First-principles data

Calculations on Al4As3Sb (Amm2) with PBE+D3 yield a mean atomic volume of 25 Å^3/atom. With PBEsol, we obtain for a nanosheet of CuO (+1.2% in-plane uniaxial strain perpendicular to the shortest lattice vector) a D(E) averaged from about 0.2 eV below to about 0.2 eV above E$_F$ of 0.440 states/eV per atom and a uniaxial stress as force per unit width (positive for tension) of 0.863 N/m. Calculations on trigonal C$_2$Pb$_3$Si$_3$ (No. 156) with PET-OMAD-S (machine-learned potential) yield a formation energy per atom of 1.5 eV per atom. Calculations on cubic Cd$_2$O$_6$SiTi (No. 225) with r²SCAN yield a mean atomic volume of 10 Å^3/atom.